Computed values

Q: What does DFT (r2SCAN) give for ZrPbO$_3$ (#38) (+2% uniaxial strain along [010])?
A: The longest distance from Pb to its first shell of neighbours is 2.657 Å and the mean transverse strain is -0.616 %.